Calculated properties

Crystal	Symmetry	Case	Theory	Remark	E_f [eV]
hexagonal Pb3Zr5As	#193	neutral Pb vacancy, 36-atom supercell, elemental reference states	AM05	doubtful: it includes the strain energy of another functional's geometry	3.66
In4N2PAs	P3m1	neutral N vacancy (site 2 of 2), 32-atom cell, from the pure elements	PET-OMat-S (machine-learned potential)	-	0.47
hexagonal Sn3Sc5	#193	neutral interstitial H, 32-atom cell, Sn-rich growth conditions	r2SCAN+SOC	-	-0.77
orthorhombic Al2NiIrMo12	#25	neutral Al vacancy (site 1 of 2), 32-atom supercell, elemental reference states	DFT (PBEsol)	-	3.90
tetragonal AgSc2Si2	#127	neutral interstitial Xe, 30-atom supercell, elemental reference states	DFT (r2SCAN)	-	6.54
RbCaVCl6	P312	neutral Ca interstitial, 27-atom cell, from the pure elements	DFT (r2SCAN)	doubtful: the reference from which the result counts may be unsound	-5.43
orthorhombic Zn5Rh5Sr2	#47	neutral interstitial Ar, 24-atom supercell, elemental reference states	DFT (r2SCAN)	-	4.39
Fe2Ni9Cu	P4/mmm	neutral H interstitial, 48-atom cell, from the pure elements	MACE-MPA-0 (machine-learned potential)	-	-0.18